An O atom (bonded to 1 In, 1 Ga and 2 Zn at 1.86 to 2.38 Å) in glassy InGaZnO4 (pristine structure from quench run 7) was studied in HSE06 on r2SCAN geometries (remark: such values missed their lab check; a learned potential made the glass), where its oxygen-17 quadrupolar coupling C_Q equals 3.98 MHz.